Simulation summary

WC in #187, Ta solute, rich limits set by the pure elements or spontaneous vacancies, ignoring other compounds; PBEsol on r2SCAN geometries (remark: the same calculation in r2SCAN missed its lab check); equilibrium activation energy of diffusion by W vacancies, from its most stable site (W-rich): 10.55 eV; equilibrium activation energy of diffusion by W vacancies, from its most stable site (C-rich): 10.06 eV
W2C in #162, V solute, rich limits set by the pure elements or spontaneous vacancies, ignoring other compounds; optB86b-vdW on r2SCAN geometries (remark: the same calculation in r2SCAN missed its lab check); equilibrium activation energy of diffusion by W vacancies, from its most stable site (W-rich): 4.24 eV; equilibrium activation energy of diffusion by W vacancies, from its most stable site (C-rich): 4.16 eV